First-principles data

| Compound | System | Theory | Remark | Result |
|---|---|---|---|---|
| α-cristobalite SiO2(101) with 4.9 single silanols per nm² | band of the Si-O stretch of OH bonded to Si (mixed with the motion of the slab's own bonds; one mode per cell) at the reacting site after the step O-HfBr3* + H2S → O-HfBr2(SH)* + HBr (earlier: HfBr4 binds at O-H and loses Br as HBr), 1.6 nm² cell | HSE06-D3(BJ) | such values missed their lab check in r2SCAN+rVV10; the product may have lower forms | harmonic frequency 959 cm-1 |
| diamond-cubic germanium | B–Bi complex (B$_\text{Ge}$–Bi$_\text{Ge}$), at the measured lattice, charge 0, C3v symmetry, local vibrational mode: the 2nd highest of 2 | HSE06 | - | harmonic vibrational frequency (64-site supercell, single k-point) 486 cm-1 |
| clean (111) surface of rhodium | band of the skeletal bend at C bonded to Ni, O and Rh (mixed with the antisymmetric Ni-C stretch of C bonded to Ni, O and Rh; the lower in wavenumber of 2 such; one mode per cell) at the reacting site after the step Ni(CO)4 → Ni(CO)3* + CO*, 1.0 nm² cell | PBEsol | such values missed their lab check in r2SCAN+rVV10; the product may have lower forms | harmonic frequency 314 cm-1 |
| Si(100)-(2×1) surface made up of H–Si–Si–OH dimers with all OH groups on one side of the row | band of the O-H stretch of OH bonded to Si (one mode per cell) at the reacting site after the step O-H* + O-MoO2Cl* → (O)2MoO2* + HCl (earlier: MoO2Cl2 binds at O-H and loses Cl as HCl), 1.2 nm² cell | PBEsol | the product may have lower forms | harmonic frequency 3695 cm-1 |